DFT results

Task: estimate the r2SCAN+rVV10 and r2SCAN result for rhombohedral Cd4Te3Se in R3m (remark: signs depend on the cell's orientation).
Answer: piezo constant e15 0.07 C m⁻², piezo constant e22 -0.09 C m⁻², piezo constant e31 0.04 C m⁻² and piezo constant e33 -0.16 C m⁻²

Task: estimate the r2SCAN result for Ag2MgSiS4 in I-4 (remark: signs depend on the cell's orientation).
Answer: piezo constant e14 0.39 C m⁻², piezo constant e15 -0.08 C m⁻², piezo constant e31 -0.07 C m⁻² and piezo constant e36 0.19 C m⁻²

Task: estimate the r2SCAN result for orthorhombic InGaN2 in Pmc21 (remark: signs depend on the cell's orientation).
Answer: piezo constant e15 0.39 C m⁻², piezo constant e24 0.38 C m⁻², piezo constant e31 0.46 C m⁻², piezo constant e32 0.56 C m⁻² and piezo constant e33 -1.01 C m⁻²

Q: What does r2SCAN give for monoclinic AgMg2InS4 in Cm (remark: signs depend on the cell's orientation)?
A: The piezo constant e31 is 0.43 C m⁻², the piezo constant e32 is -0.02 C m⁻², the piezo constant e33 is -0.05 C m⁻² and the piezo constant e35 is 0.09 C m⁻².